Calculated properties

| formula | system | method | remark | a_iso(¹¹⁵In) [MHz] | principal ¹¹⁵In hyperfine coupling constant of least magnitude [MHz] | ¹¹⁵In HFCC (intermediate-magnitude principal component) [MHz] | largest-magnitude principal value of the ¹¹⁵In hyperfine tensor [MHz] |
|---|---|---|---|---|---|---|---|
| amorphous phase of InGaZnO4 (3 K/ps quench) | In atom (neighbours O at 2.04, 2.09, 2.12, 2.17 and 2.22 Å; H at 2.45 Å; nearest metal Zn at 2.91 Å; 2.45 Å from the defect) at interstitial H (charge 0; as H on metal; nearest metals Zn at 1.7 Å, In at 2.4 Å, Ga at 2.5 Å, Ga at 2.6 Å and In at 3.0 Å) | HSE06 on r²SCAN geometries | a learned potential made the glass; this method's Ga and In couplings were 30 to 70% too small in two measured radicals; the isotropic part lacks core polarization; this form is never the stable one in HSE06 | -126 | -122 | -123 | -132 |